Calculated properties

- monoclinic ordered Mg₀.₄Cd₀.₃Hg₀.₃S₀.₂Se₀.₈ [Pm, monoclinic]: M06-SX (remark: doubtful: it includes the strain energy of another functional's geometry) energy of mixing from Mg2Cd3SSe4 and Mg2Hg3SSe4 in the R3m structure 0.333 meV/atom